DFT results

At the HSE06+BSE level, ilmenite-type NaNbO3 in R-3, No. 148 (+2% biaxial strain in the (0001) plane, other dimensions held) shows a binding energy of the lowest direct exciton of 1.287 eV, an energy of the lowest bright exciton of 4.379 eV and a refractive index at 589 nm with excitons of 2.118.